DFT results

[MACE-MPA-0 (machine-learned potential)] cubic Ge₃N₄ (I4̄3d), +1.2% strain applied along the [110] axis: total energy per atom referenced to zero strain = 1.303 meV atom⁻¹, stress along the uniaxial loading direction (positive for tension) = 3.000 GPa
[PET-OMat-S (machine-learned potential)] beta-SiC, ε_biax = -1.5% in the (110) plane: total energy per atom referenced to zero strain = 8.121 meV atom⁻¹, mean in-plane stress (negative in compression) = -8.514 GPa
[PBE] rhombohedral SnPbLa₂O₆ (R3̄), +2.4% strain applied along the [112̄0] axis: total energy per atom referenced to zero strain = 3.580 meV atom⁻¹, stress along the uniaxial loading direction (positive for tension) = 3.058 GPa
[PBE+D3(BJ)] tetragonal BaLi₄N₂ (I4₁/amd), ε_biax = -0.5% in the (110) plane: total energy per atom referenced to zero strain = 0.219 meV atom⁻¹, mean in-plane stress (negative in compression) = -0.482 GPa
[PET-MAD-S 1.6 (machine-learned potential)] tetragonal ZrHf₃O₈ (P4̄m2), ε_biax = -1% in the (100) plane: total energy per atom referenced to zero strain = 2.131 meV atom⁻¹, mean in-plane stress (negative in compression) = -3.190 GPa
[MACE-MPA-0 (machine-learned potential)] Co2HfSi2 (I4/mmm), +0.8% biaxial strain in the (001) plane: total energy per atom referenced to zero strain = 1.341 meV atom⁻¹, mean in-plane stress (negative in compression) = 1.978 GPa
[PBEsol] tetragonal Ga₃P₂Sb (I4̄m2), ε_biax = -1.5% in the (110) plane: total energy per atom referenced to zero strain = 3.975 meV atom⁻¹, mean in-plane stress (negative in compression) = -1.848 GPa
[LDA] rhombohedral HgCdSSe (R3m), +2.4% strain applied along the [0001] axis: total energy per atom referenced to zero strain = 3.126 meV atom⁻¹, stress along the uniaxial loading direction (positive for tension) = 1.627 GPa
[r²SCAN] cubic perovskite SnCsI₃, +1% strain applied along the [001] axis: total energy per atom referenced to zero strain = 0.577 meV atom⁻¹, stress along the uniaxial loading direction (positive for tension) = 0.385 GPa
[PBEsol] half-Heusler LuNiBi (F-43m), -1% biaxial strain in the (001) plane: total energy per atom referenced to zero strain = 3.187 meV atom⁻¹, mean in-plane stress (negative in compression) = -2.225 GPa
[SevenNet-0 (machine-learned potential)] trigonal CdMgTe₂ (P3m1), [11̄00]–[0001] shear strain: +4.5%: total energy per atom referenced to zero strain = 2.147 meV atom⁻¹, shear stress σs = 0.428 GPa
[r²SCAN] orthorhombic ZrTa₂HfSi₄ (Pmm2), +2% biaxial strain parallel to (001), zero out-of-plane strain (remark: doubtful): total energy per atom referenced to zero strain = 14.96 meV atom⁻¹